r2SCAN run on 4H-carborundum (No. 186), Ga–F defect pair (Ga_Si–F_C), minimum-energy configuration at every charge state (remark: not checked against measurements) finished: (+2/0) defect level above the top of the valence band = 1.17 eV, linear pressure coefficient of ε(+2/0) − E_VBM = 3 meV/GPa, pressure coefficient of E_C − ε(+2/0) = -1 meV/GPa
HSE06 run on Si_Se in free-standing monolayer 1T-HfSe2 (remark: a charge is only barely stable; such values missed their lab check) finished: (+2/+1) defect level above the top of the valence band = 0.67 eV, (+2/+1) defect level below the bottom of the conduction band = 0.69 eV, vacuum-referenced (+2/+1) charge transition level = -5.46 eV, (+1/0) defect level above the top of the valence band = 0.78 eV, (+1/0) defect level below the bottom of the conduction band = 0.58 eV, vacuum-referenced (+1/0) charge transition level = -5.35 eV
r2SCAN run on hafnon (hafnium(IV) silicate), Hf-site Ge (Ge_Hf), overall spin moment 0 μB when the defect charge is 0, 1 μB when it is -1 (remark: one charge is never the lowest (negative U); this method missed its lab check) finished: (0/-1) defect level above the top of the valence band = 3.21 eV, (0/-1) defect level below the bottom of the conduction band = 2.78 eV
DD-RSH-CAM run on ordered AlSb0.125As0.875 (No. 216), P interstitial (P_i), chemically ordered alloy (remark: a lower state may be missing; a charge may not be stable; this method missed its lab check) finished: (+1/0) defect level above the top of the valence band = 0.90 eV, (+1/0) defect level below the bottom of the conduction band = 0.89 eV, (0/-1) defect level above the top of the valence band = 0.94 eV, (0/-1) defect level below the bottom of the conduction band = 0.84 eV
HISS run on monoclinic gallium sesquioxide, vacancy–F defect pair (V_Ga–F_O), Ga site with 4 O neighbours at a mean 1.84 Å and O site with 3 Ga neighbours at a mean 1.91 Å, magnetic moment 3 μ_B at q = +1 and 2 μ_B at q = 0, metastable configuration at q = 0 (remark: the spin is unsure; this method missed its lab check) finished: (+1/0) defect level above the top of the valence band = 1.74 eV, (+1/0) defect level below the bottom of the conduction band = 3.65 eV
G0W0 from r2SCAN + r2SCAN+rVV10 relaxation energies run on Ge4Se3S (P-1), interstitial Ti, an ordered alloy (remark: a lower state may be missing; less sure for a partly filled d or f shell; a charge may not be stable; not converged with the cell's size; not checked against measurements) finished: (+4/+3) defect level above the top of the valence band = 0.18 eV
HSE06 run on monoclinic HfO2 (P21/c), interstitial Ni, net spin 1 μB at charge -1 and 0 μB at charge -2 (remark: one charge is never the lowest (negative U)) finished: (-1/-2) defect level above the top of the valence band = 5.11 eV, (-1/-2) defect level below the bottom of the conduction band = 0.61 eV
HSE06 run on ordered In0.5Al0.5P (No. 115), In-site Pd (Pd_In) (remark: less sure for a partly filled d or f shell) finished: (+1/0) defect level above the top of the valence band = 0.31 eV, (+1/0) defect level below the bottom of the conduction band = 1.96 eV, (0/-1) defect level above the top of the valence band = 0.87 eV, (0/-1) defect level below the bottom of the conduction band = 1.39 eV, (-1/-2) defect level above the top of the valence band = 1.51 eV, (-1/-2) defect level below the bottom of the conduction band = 0.75 eV
DD-RSH-CAM run on alpha-TeO2 (P41212), Y on Te's site (remark: the host's gap may be too wide; this method missed its lab check) finished: (+2/-1) defect level above the top of the valence band = 1.42 eV, (+2/-1) defect level below the bottom of the conduction band = 3.55 eV
HSE06 run on diamond cubic elemental silicon, Sb–Pt defect pair (Sb_Si–Pt_Si), minimum-energy configuration at every charge state (remark: the spin is unsure) finished: (0/-1) defect level above the top of the valence band = 0.93 eV, linear pressure coefficient of ε(0/-1) − E_VBM = 0 meV/GPa, pressure coefficient of E_C − ε(0/-1) = -18 meV/GPa
r2SCAN run on corundum (aluminum(III) oxide), Hf–Ca defect pair (Hf_Al–Ca_Al), minimum-energy configuration at every charge state (remark: not checked against measurements) finished: (0/-1) defect level above the top of the valence band = 6.32 eV, linear pressure coefficient of ε(0/-1) − E_VBM = 14 meV/GPa, pressure coefficient of E_C − ε(0/-1) = 36 meV/GPa
HSE06 run on InAl7N8 (Cm), interstitial Pd, an ordered alloy (remark: a lower state may be missing; less sure for a partly filled d or f shell; a charge may not be stable; the host's gap may be too narrow; this method missed its lab check) finished: (+3/+2) defect level above the top of the valence band = 0.25 eV, (+3/+2) defect level below the bottom of the conduction band = 4.29 eV
HISS run on zinc-blende gallium monoarsenide (No. 216), Ga-site Ta (Ta_Ga), overall spin moment 0 μB when the defect charge is +2, 1 μB when it is +1 (remark: this method missed its lab check) finished: (+2/+1) defect level above the top of the valence band = 0.13 eV, (+2/+1) defect level below the bottom of the conduction band = 1.58 eV
HSE06 run on Si2CN4 (silicon carbodiimide nitride) (No. 41), C-site Pb (Pb_C) (remark: spin-orbit coupling matters here, and is left out; a charge may not be stable; the carriers may be the host's own; the host's gap may be too narrow) finished: (-2/-3) defect level above the top of the valence band = 5.74 eV, (-2/-3) defect level below the bottom of the conduction band = 0.04 eV
r2SCAN+rVV10+SOC run on an adatom of Ni on the S face on free-standing monolayer WSSe (Janus 2H) (remark: such values missed their lab check) finished: (+1/0) defect level above the top of the valence band = -0.19 eV, (+1/0) defect level below the bottom of the conduction band = 1.77 eV, vacuum-referenced (+1/0) charge transition level = -5.61 eV
HISS run on C (carbon) (No. 227), Si-vacancy complex (V_C–Si_C), overall spin moment 1 μB when the defect charge is -1, 0 μB when it is -2 (remark: this method missed its lab check) finished: (-1/-2) defect level above the top of the valence band = 2.48 eV, (-1/-2) defect level below the bottom of the conduction band = 3.54 eV